Calculated properties

Compound & Space group & Method & Result & expt. \\
\hline
Ca26CuS27 & I4/mmm & r²SCAN & mass density 2.65 g/cm³; E$_{compound}$ − E$_{competing}$ phases 32 meV per atom; atomization energy per atom 4.90 eV/atom & - \\
sulvanite-type copper tantalum selenide & - & r²SCAN & mass density 6.28 g/cm³; E$_{compound}$ − E$_{competing}$ phases -91 meV per atom; atomization energy per atom 4.31 eV/atom & - \\
calcium peroxide & I4/mmm & r²SCAN & mass density 3.33 g/cm³; atomization energy per atom 4.67 eV/atom & density 3.23 g/cm³ \\
famatinite Cu$_{3}$SbS$_{4}$ & I-42m & r²SCAN+rVV10 & mass density 4.78 g/cm³; E$_{compound}$ − E$_{competing}$ phases 17 meV per atom; atomization energy per atom 3.75 eV/atom & density 4.635 g/cm³ (famatinite, 300 K) \\
zircon-type hafnium orthosilicate & - & r²SCAN & mass density 6.95 g/cm³; E$_{compound}$ − E$_{competing}$ phases -40 meV per atom; atomization energy per atom 7.18 eV/atom & density 7 g/cm³ (hafnon, zircon type) \\
Zn$_{4}$SiTe$_{6}$ & P-42m & r²SCAN+rVV10 & mass density 5.50 g/cm³; E$_{compound}$ − E$_{competing}$ phases 18 meV per atom; atomization energy per atom 2.81 eV/atom & - \\
ThRh$_{2}$P$_{2}$ & P4/nmm & GGA-PBEsol & mass density 10.19 g/cm³; total DOS at the Fermi energy 0.64 per eV per atom & - \\
BaY2Au3Ge3 & P3m1 & GGA-PBE & mass density 8.77 g/cm³; E$_{compound}$ − E$_{competing}$ phases -12 meV per atom; atomization energy per atom 4.20 eV/atom; total DOS at the Fermi energy 0.29 per eV per atom & - \\